According to PBE+D3, cubic Bi2Sn2O7 (+2% uniaxial strain parallel to [001]) has a theoretical band-gap energy of 2.67 eV. Experiment gives unstrained Bi2Sn2O7 (phase not stated) an optical gap of 2.75 eV (Tauc plot, hydrothermal powder, UV-vis diffuse reflectance).